DFT results

Within r2SCAN+D3(BJ)-ATM, ZnV2N4 (space group Fd-3m) is found to have a formation energy of -0.65 eV atom⁻¹.
Within LDA, RbRhS2 (space group P-3m1) is found to have a computed band gap of 0.92 eV.
Ga2AlBP4 (space group R3m) was studied in GGA-PBEsol, where its formation energy equals -0.27 eV atom⁻¹.
Ag2Te3Mo3O16 (space group C2) was studied in LDA, where its computed minimum direct band gap equals 1.812 eV. When Ag2Te3Mo3O16 (C2) is measured, the band gap is 2.85 eV.
Within r²SCAN, MgZnTe2 (space group Pmc21) (+1.2% biaxial strain in the (100) plane) (remark: without LO-TO splitting) is found to have an ω_max(Γ) of 256 cm⁻¹.
CaNi4S6O2 (space group R-3m) was studied in HSE03, where its computed band gap equals 0.00 eV.
MgYPt2 (space group Fm-3m) was studied in PET-MAD-S 1.6 (machine-learned potential), where its aggregate compressional wave velocity VP equals 3.272 km/s, its aggregate shear-wave velocity VS equals 1.150 km/s and its Debye temperature from elastic constants equals 146.3 K.
In2AlGaTe4 (space group P1) was studied in GGA-PBEsol, where its lowest Γ-point phonon frequency excluding acoustic modes (imaginary reported as negative) equals 27.48 cm⁻¹.